Computed values

ScMoFe4 [F-43m] by r2SCAN meta-GGA => first-neighbor distance r(Fe–Fe) 2.44 Å, shortest Mo–Fe bond length 2.86 Å, shortest Sc–Fe bond length 2.86 Å
tetragonal SrPtN [P4/mmm, No. 123] by r2SCAN meta-GGA => shortest Pt–N bond length 1.90 Å, shortest Sr–N bond length 2.74 Å
orthorhombic NaGaSiS4 [Cmcm, No. 63] by r2SCAN meta-GGA => shortest Si–S bond length 2.13 Å, shortest Ga–S bond length 2.29 Å, shortest Na–S bond length 2.85 Å
RhInGa [Pnma] by r2SCAN meta-GGA => shortest Rh–Ga bond length 2.51 Å, shortest Rh–In bond length 2.76 Å
Ba3Mg3Al8 [Immm] by r2SCAN meta-GGA => first-neighbor distance r(Al–Al) 2.75 Å, shortest Mg–Al bond length 2.91 Å, first-neighbor distance r(Mg–Mg) 3.20 Å, shortest Ba–Al bond length 3.41 Å
tau-Zr(HPO4)2 by r2SCAN meta-GGA => shortest H–O bond length 0.97 Å, shortest P–O bond length 1.51 Å, shortest Zr–O bond length 2.07 Å
orthorhombic Y2Rh4IrB4 [Fmmm, No. 69] by r2SCAN meta-GGA => shortest Rh–B bond length 2.10 Å, shortest Ir–B bond length 2.13 Å, shortest Y–B bond length 2.96 Å
tetragonal NbFe2Pt3 [P4/mmm, No. 123] by r2SCAN meta-GGA => shortest Fe–Pt bond length 2.68 Å, first-neighbor distance r(Nb–Nb) 2.77 Å
tetragonal Ag2MnAsS4 [I-4, No. 82] by r2SCAN meta-GGA => shortest As–S bond length 2.35 Å, shortest Mn–S bond length 2.36 Å, shortest Ag–S bond length 2.54 Å
monoclinic Fr2AmCl8 [C2/m, No. 12] by r2SCAN+rVV10 => first-neighbor distance r(Cl–Cl) 2.05 Å, shortest Am–Cl bond length 2.56 Å, shortest Fr–Cl bond length 3.59 Å
orthorhombic Ag2BO2F [Cmcm, No. 63] by r2SCAN meta-GGA => shortest B–O bond length 1.34 Å, shortest B–F bond length 1.39 Å, shortest Ag–O bond length 2.11 Å
rhombohedral Y3ZrFe8 [R3m, No. 160] by r2SCAN meta-GGA => first-neighbor distance r(Fe–Fe) 2.55 Å, shortest Zr–Fe bond length 2.98 Å, shortest Y–Fe bond length 2.99 Å
rhombohedral Ni2MnTi3(PO4)6 [R3, No. 146] by r2SCAN+U => shortest P–O bond length 1.48 Å, shortest Ti–O bond length 1.86 Å, shortest Mn–O bond length 2.03 Å, shortest Ni–O bond length 2.09 Å
tetragonal AgNiRhF6 [P4_2nm, No. 102] by r2SCAN+U => shortest Rh–F bond length 2.00 Å, shortest Ni–F bond length 2.02 Å, shortest Ag–F bond length 2.28 Å
hexagonal CsPtO3 [P6_3/mmc, No. 194] by r2SCAN meta-GGA => shortest Pt–O bond length 1.99 Å, shortest Cs–O bond length 3.19 Å
tetragonal MoMn2GeN [P4/mbm, No. 127] by r2SCAN meta-GGA => shortest Mn–N bond length 1.97 Å, shortest Mo–N bond length 2.07 Å, shortest Mn–Ge bond length 2.59 Å
cubic Pt3Au [Pm-3m, No. 221] by r2SCAN meta-GGA => shortest Pt–Au bond length 2.82 Å, first-neighbor distance r(Pt–Pt) 2.82 Å
Ba8SbP3I4 [R-3m] by r2SCAN+rVV10 => shortest Ba–P bond length 3.21 Å, shortest Ba–Sb bond length 3.34 Å, shortest Ba–I bond length 3.61 Å
rhombohedral Ca2MnNpO6 [R-3, No. 148] by r2SCAN+U => shortest Np–O bond length 2.08 Å, shortest Mn–O bond length 2.12 Å, shortest Ca–O bond length 2.32 Å
monoclinic RbAcSnS4 [P2_1/m, No. 11] by r2SCAN+rVV10 => shortest Sn–S bond length 2.36 Å, shortest Ac–S bond length 3.02 Å, shortest Rb–S bond length 3.32 Å
OsOF4 [P212121] by r2SCAN+rVV10 => shortest Os–O bond length 1.64 Å, shortest Os–F bond length 1.85 Å
orthorhombic CoPd [Pmma, No. 51] by r2SCAN meta-GGA => first-neighbor distance r(Co–Co) 2.58 Å, shortest Co–Pd bond length 2.60 Å
orthorhombic Cu2IrS4 [Imma, No. 74] by r2SCAN meta-GGA => shortest Cu–S bond length 2.27 Å, shortest Ir–S bond length 2.35 Å
hexagonal Hf4CuInN2 [P-6m2, No. 187] by r2SCAN meta-GGA => shortest Hf–N bond length 2.24 Å, shortest Hf–Cu bond length 2.78 Å, shortest Hf–In bond length 3.08 Å
monoclinic Ti3NbPd [C2/m, No. 12] by r2SCAN meta-GGA => first-neighbor distance r(Nb–Nb) 2.67 Å, shortest Ti–Pd bond length 2.67 Å, shortest Ti–Nb bond length 2.76 Å
cupromolybdite (Cu3Mo2O9) by r2SCAN meta-GGA => shortest Mo–O bond length 1.71 Å, shortest Cu–O bond length 1.86 Å
monoclinic BeAlH5 [P2_1, No. 4] by r2SCAN meta-GGA => shortest Be–H bond length 1.43 Å, shortest Al–H bond length 1.69 Å
monoclinic Y3RuAl3 [C2/m, No. 12] by r2SCAN meta-GGA => shortest Ru–Al bond length 2.48 Å, first-neighbor distance r(Al–Al) 2.69 Å, shortest Y–Ru bond length 2.85 Å, shortest Y–Al bond length 3.07 Å
tetragonal LiAcOS [P4/nmm, No. 129] by r2SCAN meta-GGA => shortest Ac–O bond length 2.45 Å, shortest Li–S bond length 2.48 Å
monoclinic RbSiHSe3 [C2/m, No. 12] by r2SCAN+rVV10 => shortest H–Se bond length 1.78 Å, shortest Si–Se bond length 2.24 Å, shortest Rb–Se bond length 3.67 Å
monoclinic Y4SiAsTe2 [P2/m, No. 10] by r2SCAN+rVV10 => shortest Y–Si bond length 2.85 Å, shortest Y–As bond length 2.89 Å, shortest Y–Te bond length 3.11 Å
PdIn [P213] by r2SCAN meta-GGA => shortest Pd–In bond length 2.75 Å